DFT results

Formula; Symmetry; Method; Fermi-level density of states [per eV per atom]
CaMgAg2; R-3m; r2SCAN; 0.46
ScZr₂N₃; P3̄m1; r2SCAN; 0.26
Zr₄RhN₂; Cmcm; r2SCAN; 0.45
Ba₂MgAlTe₅; Cmc2₁; r2SCAN+rVV10; 0.50